Within LAK on r2SCAN geometries, an O atom (bonded to 2 In and 1 Ga; 3.02 Å from the defect) at an O vacancy holding one H (charge -1; as H on metal; the missing O was bonded to 2 In and 1 Ga; nearest metals Ga at 1.7 Å, In at 2.3 Å, In at 2.4 Å, Ga at 3.1 Å and In at 3.2 Å) in amorphous In-Ga oxide (In:Ga = 1:1) (remark: such values missed their lab check; a learned potential made the glass; metals trap two of the electrons, and in HSE06 such forms are almost never as stable as charge +1) is found to have a ¹⁷O QCC (C_Q) of 5.35 MHz.